Calculated properties

transition-state theory on rev-vdW-DF2//r2SCAN+rVV10 run on methylated amorphous SiO₂ as a model for SiOCH, with 2.8 Si–CH₃ nm⁻² and 1.4 OH nm⁻², reaction O-H* + SiH3(NiPr2) → O-SiH2(NiPr2)* + H2 (SiH3(NiPr2) = (diisopropylamino)silane), 1.45 nm² periodic slab, gas held at 10 Pa (remark: this method missed its lab check on sticking probabilities; one patch of a glass that a learned potential made; the slab may have a lower form; with estimated vibrations) finished: log10 of the rate constant of the reaction from the adsorbed state in s⁻¹ (250 °C) = -2.7
transition-state theory on HSE06-D3(BJ)//r2SCAN+rVV10 run on amorphous Si3N4 with 4.3 NH2 and 4.3 NH per nm², reaction N-H* + CoCp(CO)2 → N-Co(CO)2* + CpH (CoCp(CO)2 = dicarbonyl(cyclopentadienyl)cobalt), 1.16 nm² cell, gas at 10 Pa (remark: r2SCAN+rVV10 missed its lab check on sticking probabilities; its edge-sharing tetrahedra may be unusually reactive; one patch of a glass that a learned potential made; the slab has a lower form; with estimated vibrations) finished: log10 of the rate constant of the reaction from the adsorbed state in s⁻¹ (250 °C) = -5.1